DFT results

Crystal, Functional, Remark, Result
the reaction SiHOC(CH3)(CHC(CH3)(O))* → SiOC(CH3)(CHC(CH3)(O))* + H* on Ru(10-15), harmonic transition-state theory on rev-vdW-DF2, this method missed its lab check on barriers; a bond is so stretched that an adsorbate may be little more than its pieces, log10 of the forward rate coefficient in s⁻¹ at 200 °C 11.2; log10 of the forward rate coefficient in s⁻¹ at 300 °C 11.5; log10 of the forward rate coefficient in s⁻¹ at 400 °C 11.7
surface reaction Al(C₂H₅)I_ads → AlI_ads + C₂H₅_ads at the Al-terminated (001) surface of θ-CuAl₂, harmonic transition-state theory on RPBE//rev-vdW-DF2, -, "log10 of the forward rate coefficient in s⁻¹ at 200 °C 6.0; log10 of the forward rate coefficient in s⁻¹ at 300 °C 7.1; log10 of the forward rate coefficient in s⁻¹ at 400 °C 7.8; common logarithm of the rate constant of the back reaction in s⁻¹ per site, at 300 °C and unit coverages 8.7"